Computed values

r2SCAN+U run on CuMnVO4 (Cmcm) finished: energy offset ΔE to the next same-spin valence band = 0.00 eV
r2SCAN+rVV10 run on CsTaSe3 (P63mc) finished: average volume per atom = 30.1 A^3/atom
r²SCAN run on Fe5 P3 Th1 (Pnma, no. 62) finished: NN Fe–P separation = 2.29 Å, NN Th–P separation = 2.90 Å
HSE06 run on 6H-Ba4Sb2O9 finished: calculated Eg^dir = 4.70 eV, bandgap calculated with spin–orbit coupling (SOC) = 4.70 eV, calculated minimum vertical band gap in the presence of SOC = 4.70 eV
r²SCAN run on Ba3Sn4Ge2 (C2/m) finished: average QTAIM charge of Ba = 1.23 e, average QTAIM charge of Sn = -0.53 e, average QTAIM charge of Ge = -0.79 e
r²SCAN run on P4 Rh7 Y2 (Pmn2_1, no. 31) finished: average QTAIM charge of Y = 1.82 e, average QTAIM charge of Rh = -0.34 e, average QTAIM charge of P = -0.31 e
r2SCAN+rVV10 run on C6H5N2NaO6 (C2) finished: stiffness matrix element C46 = 2.2 GPa
r²SCAN run on Ge1 Ni4 Y1 (Cmmm, no. 65) finished: average QTAIM charge of Y = 1.72 e, average QTAIM charge of Ni = -0.37 e, average QTAIM charge of Ge = -0.24 e
r²SCAN run on Ba2 Pd1 Rh3 Sn4 (P-4m2, no. 115) finished: absorption cross section per unit volume of a small sphere in water from 400 to 700 nm = 30 μm²/μm³, absorption cross section per unit volume of a small sphere in water from 700 to 1350 nm = 6.5 μm²/μm³
r²SCAN run on MnCo5 (P4/mmm) finished: unscreened free-electron (Drude) plasma energy = 6.19 eV, lowest plasmon excitation energy = 15.43 eV, quasi-static Q_LSPR (−ε1/ε2) at 633 nm = 0.11, solar absorptance at zero transmittance = 35 %, T_lum (film thickness 10 nm) = 24 %, spectral width of the indefinite-permittivity range = 0.00 eV
r²SCAN run on Cu1 Ni2 Pd5 (I4/mmm, no. 139) finished: max. atomic-sphere spin moment ms = 1.12 μ_B, energy of the lowest competing magnetic order relative to the lowest altermagnetic order = -71 meV per magnetic atom
HSE06 run on Au3 Pd12 Sb1 (P4/mmm, no. 123) finished: calculated band gap = 0.00 eV
r²SCAN run on Co2 Ir1 Ti3 (P4/mmm, no. 123) finished: absorption cross section per unit volume of a small sphere in water from 400 to 700 nm = 8.1 μm²/μm³, absorption cross section per unit volume of a small sphere in water from 700 to 1350 nm = 4.9 μm²/μm³
r2SCAN shifted to the HSE06 gap run on Ag2PbF4 (I41/amd) finished: RI at 589 nm (polarization ⊥ c) = 1.85, index of refraction for c-polarized light (589 nm) = 1.89
r2SCAN shifted to the HSE06 gap run on Al8 F1 O27 Ta6 (P1, no. 1) finished: calculated E_onset − Eg = 0.03 eV, energy at which direct absorption first reaches 10 per micrometre = 1.66 eV, direct-transition absorption coefficient α(589 nm) = 6.8 per μm, theoretical maximum power conversion efficiency of a 0.5 μm thick solar cell from direct absorption = 32.1 %
r²SCAN run on F11 Gd1 Zr2 (Ibam, no. 72) finished: NN Zr–F separation = 2.04 Å, NN Gd–F separation = 2.31 Å